Computed values

formula	system	theory	remark	result
amorphous Ta2O5 with 4.7 OH/nm²	reaction [C4H12NSi]* + Ru(tmm)(CO)3 → [C4H12NSi]Ru(tmm)(CO)2* + CO (Ru(tmm)(CO)3 = tricarbonyl(trimethylenemethane)ruthenium) at a full inhibitor layer of bis(dimethylamino)dimethylsilane (bound by SiMe2(NMe2)2 + H* → SiC4H12N* + C2H7N; 3.1 per nm²), A = 1.27 nm² per cell	r2SCAN+rVV10	an unconfirmed saddle; one patch of a glass that a learned potential made; the slab has a lower form	Bader partial charge on the reacting N atom in the transition-state structure -1.45 e; Bader partial charge on the reacting Ru atom in the transition-state structure 0.86 e; Bader partial charge on the reacting C atom in the transition-state structure 1.12 e
bare β-Si3N4(10-10)	etch step *NH + HF(g) → F (on 1 Si) + *NH-H (HF splitting its H-F bond; once the site has reacted with 1 HF), 1.32 nm² cell	r2SCAN+rVV10	the surface is metastable, as it has a lower form; charges from the smooth valence density	q_Bader(reacting N) at the TS -1.98 e; q_Bader(reacting Si) at the TS 3.13 e; q_Bader(reacting F) at the TS -0.81 e; q_Bader(reacting H) at the TS 0.74 e
otherwise unpassivated GaN(11-20) surface	reaction CH3* + H* → CH4(g) (recombinative desorption) at two bonded surface atoms (Ga-CH3 and N-H), A = 1.14 nm² per surface cell	r2SCAN+rVV10	-	q_Bader of the reacting N atom at the TS -1.59 e; q_Bader of the reacting Ga atom at the TS 1.64 e; q_Bader of the reacting H atom at the TS 0.36 e; q_Bader of the reacting C atom at the TS -0.46 e
bare TiN(100)	reaction C5H13O2Si* + H2 → C5H14O2Si + H* at a full inhibitor layer of trimethoxy(propyl)silane (bound by Si(nPr)(OMe)3 → SiC5H13O2* + CH3O*; 1.7 per nm²), 1.78 nm² cell	r2SCAN+rVV10	-	Bader partial charge on the reacting N atom in the transition-state structure -1.60 e; Bader partial charge on the reacting Si atom in the transition-state structure 3.10 e
clean Ru(0001) surface	reaction [C6H5N]H* + AlEt3 → [C6H5N]AlEt2* + C2H6 (AlEt3 = triethylaluminium) at a full inhibitor layer of aniline (bound by aniline → C6H6N* + ½ H2; 1.9 per nm²), A = 1.57 nm² per cell	r2SCAN+rVV10	-	Bader partial charge on the reacting N atom in the transition-state structure -1.44 e; Bader partial charge on the reacting H atom in the transition-state structure 0.32 e; Bader partial charge on the reacting Al atom in the transition-state structure 2.40 e; Bader partial charge on the reacting C atom in the transition-state structure -0.52 e
amorphous Al2O3 with 7.2 OH per nm²	reaction [C6H5N]H* + MoO2Cl2 → [C6H5N]MoO2Cl* + HCl at a full inhibitor layer of aniline (bound by aniline + OH* → C6H6N* + H2O; 4.5 per nm²), less one molecule per cell,, 1.11 nm² cell	r2SCAN+rVV10	one patch of a glass that a learned potential made; the slab has a lower form	Bader partial charge on the reacting N atom in the transition-state structure -1.47 e; Bader partial charge on the reacting H atom in the transition-state structure 0.42 e; Bader partial charge on the reacting Mo atom in the transition-state structure 2.47 e; Bader partial charge on the reacting Cl atom in the transition-state structure -0.59 e
amorphous SiO2 with 4.1 OH/nm²	reaction [C2H2N3]* + Ru(tmm)(CO)3 → [C2H2N3]Ru(tmm)(CO)2* + CO (Ru(tmm)(CO)3 = tricarbonyl(trimethylenemethane)ruthenium) at a full inhibitor layer of 1,2,4-triazole (bound by triazole + OH* → C2H2N3* + H2O; 3.4 per nm²), A = 1.45 nm² per cell	r2SCAN+rVV10	an unconfirmed saddle; one patch of a glass that a learned potential made; the slab has a lower form	Bader partial charge on the reacting N atom in the transition-state structure -1.20 e; Bader partial charge on the reacting Ru atom in the transition-state structure 0.89 e; Bader partial charge on the reacting C atom in the transition-state structure 1.10 e
NH2/NH3-terminated AlN(0001), with NH2 on 3/4 and NH3 on 1/4 of the topmost Al atoms	reaction N-H* + Hf(MeCp)2Me(OMe) → N-Hf(MeCp)2Me* + MeOH (with that N pulled off the surface, so that the unit has no bond to the surface; Hf(MeCp)2Me(OMe) = methoxo(methyl)bis(methylcyclopentadienyl)hafnium), A = 1.00 nm² per cell	r2SCAN+rVV10	the polar slab has an unscreened field	Bader partial charge on the reacting N atom in the transition-state structure -1.32 e; Bader partial charge on the reacting H atom in the transition-state structure 0.60 e; Bader partial charge on the reacting Hf atom in the transition-state structure 2.26 e; Bader partial charge on the reacting O atom in the transition-state structure -1.24 e